| formula | space group | functional | magnetic moment [μB/atom] |
|---|---|---|---|
| MgVOsIr | F-43m | r²SCAN | 0.00 |
| Li₃Mn₃O₈ | R3̄m, rhombohedral | r²SCAN | 0.57 |
| Be₃Li₁₀O₈ | P2/c, monoclinic | r²SCAN | 0.00 |
| RbSr6InNb16O32 | Pm | r²SCAN | 0.00 |